First-principles data

Calculations on Mn on Zr's site in monoclinic ZrO2 in P21/c (charge +2, spin 1/2, about C1 symmetry, nucleus: O with 1 Mn at 1.84 Å and 2 Zr at 2.11 to 2.19 Å, 1.84 Å from the atom with the most spin) with HSE06 (remark: the ground state is unsure; may be spin-contaminated) yield a ¹⁷O principal hyperfine coupling constant (smallest in magnitude) of -10.1 MHz, a ¹⁷O principal hyperfine coupling constant (middle by magnitude) of -12.2 MHz, a ¹⁷O principal hyperfine coupling constant (largest in magnitude) of 32.2 MHz and a core contribution to the ¹⁷O Fermi contact term of 0.59 MHz.

Calculations on Al on Hf's site next to Y on Hf's site in HfO2 in Pca21 (charge -1, spin 1/2, about C1 symmetry, nucleus: O with 1 Al at 1.99 Å, 2 Hf at 2.06 to 2.19 Å and 1 O at 2.28 Å, 2.28 Å from the atom with the most spin) with HSE06 (remark: this charge is never the stable one; the electron may be partly the host's own) yield a ¹⁷O principal hyperfine coupling constant (smallest in magnitude) of -8.97 MHz, a ¹⁷O principal hyperfine coupling constant (middle by magnitude) of -9.79 MHz, a ¹⁷O principal hyperfine coupling constant (largest in magnitude) of -138 MHz and a core contribution to the ¹⁷O Fermi contact term of 36.6 MHz.